Computed values

amorphous In-Ga-Zn-O (In:Ga:Zn = 3:2:1), In atom (bonded to 5 O; 3.14 Å from the defect) at interstitial H (charge +1; as a hydroxyl; nearest metals Ga at 2.5 Å, In at 2.7 Å, Zn at 2.8 Å, Ga at 3.1 Å and In at 3.1 Å) / LAK on r2SCAN geometries (remark: such values missed their lab check, which had only other elements; a learned potential made the glass; includes a lasting rearrangement of the glass) / ¹¹⁵In quadrupolar coupling constant C_Q: 264 MHz
an N vacancy with added 2 H near the interface of Al2O3 on GaN(0001), 0.9 Å into the GaN from interface 2, the N face, (000-1), of GaN against Al2O3 / HSE06 (remark: one site in one model; one charge is only metastable; the passivant doesn't stay bonded at the defect; the defect moves or rebonds away from this site; includes a wider rearrangement of the stack; an unsure charge correction; this method missed its lab check) / Fermi level position above the GaN VBM where the stable charge state changes between +4 and +3: -0.79 eV
fluorine loss from adsorbed SiF2N(CH3)2 (SiF2N(CH3)2* → SiFN(CH3)2* + F*) on the Ni/Si-terminated NiSi(010) slab with bulk axes b < a < c / RPBE//rev-vdW-DF2 (remark: not checked against measurements) / reaction energy for separately adsorbed reactants and products: -0.51 eV
an O vacancy with added N near the interface of Al2O3 on Al0.25Ga0.75N(0001), 1.1 Å into the amorphous Al2O3 from interface 2, the N face, (000-1), of Al0.25Ga0.75N against Al2O3 / HSE06 (remark: one site in one model; the defect moves or rebonds away from this site; not checked against measurements) / binding energy of N relative to a free N atom (positive if bound), charge state +1 before and after binding: 5.42 eV / binding energy of N relative to a free N atom (positive if bound), charge state 0 before and after binding: 5.99 eV / binding energy of N relative to a free N atom (positive if bound), charge state -1 before and after binding: 7.83 eV / nitrogen binding energy referenced to the isolated atom (Fermi energy at the center of the Al0.25Ga0.75N bandgap, positive if favorable): 5.99 eV / energy cost of removing the bound N as a free atom with EF at the conduction band edge of Al0.25Ga0.75N: 7.56 eV
β-Si3N4(10-10) with 4.5 NH2 and 4.5 NH per nm², band of the Si-N stretch of NH2 bonded to Si (2 modes per cell) at the reacting site before the step N-H* + SiMe3(NMe2) → N-SiMe3* + HNMe2, 1.3 nm² cell / HSE06-D3(BJ) (remark: not checked against measurements) / IR intensity per cell with the field normal to the surface: 72 km/mol
reaction Al(CH3)3* → Al(CH3)2* + CH3* on Al-terminated RuAl(100) precovered with 2.5 acac per nm², 1.61 nm² cell, acac: acetylacetonate / rev-vdW-DF2 (remark: this method puts whole depositions too far uphill) / reaction energy for separately adsorbed reactants and products: 0.18 eV
amorphous SiO2 surface model (OH coverage = 4.1 nm⁻²), band of the Si-O stretch of OH bonded to Si (mixed with the bend of OH bonded to Si; motion of the slab's own bonds; the higher in wavenumber of 2 such; one mode per cell) at the reacting site before the step O-H* + Hf(NEtMe)4 → O-Hf(NEtMe)3* + HNEtMe, computational cell 1.5 nm² in area / r2SCAN+rVV10 (remark: one small patch, and a learned potential made the glass) / bond length averaged over the stretching bonds: 1.596 Å / bond-projected interatomic force constant in Cartesian coordinates: 32.1 eV/Å² / contribution of the assigned motion to the band: 46 %
isolated Mg adatom on the bare GaAs(110) surface, no reaction with the surface / rev-vdW-DF2 (remark: the same calculation in r2SCAN+rVV10 missed its lab check) / energy released on adsorbing a free atom from vacuum (positive if exothermic): 1.29 eV
polar orthorhombic (Pca21) Hf0.5Zr0.5O2 with Mg on 3.12% of the cation sites and Ta on 6.25% of the cation sites, stress-free, one quasi-random Zr15Hf14Ta2MgO64 cell, single domain, axis 1 the long one and 3 along the polarization as counted from fluorite / r2SCAN+rVV10 (remark: not checked against measurements) / elastic stiffness C11: 380 GPa / elastic stiffness C22: 397 GPa / elastic stiffness C33: 386 GPa / elastic stiffness C23: 127 GPa / elastic stiffness C13: 109 GPa / elastic stiffness C12: 146 GPa
Sn occupying Ti sites at the (131) twin plane in C54 TiSi2, 2.74 nm⁻² solute, setting a < b < c / LAK + Landauer transport (remark: the same calculation in r2SCAN missed its lab check on pure metals' clean boundaries; the solute changed the boundary's structure; may not be converged) / impurity-induced excess boundary resistance (resistance × area): 0.32 fΩ m² / RA: 2.23 fΩ m² / electron reflection coefficient R (mean): 58.4 % / Landauer G/A: 0.2616 ×10¹⁵ S/m²
the gas-phase oxidative addition RhCl(PF3) + GeH4 → RhH(GeH3)Cl(PF3) / ωB97X-D3(BJ) / ΔS of reaction at 1 bar and 298 K: -147.3 J/(mol K) / vibrational zero-point term in ΔrH: 7.9 kJ/mol
CNC(CH3)NC* + O* -> CNC(CH2)NC* + OH* on Ni (111) / rev-vdW-DF2 (remark: this method missed its lab check) / barrier height from the separately adsorbed reactants: 1.38 eV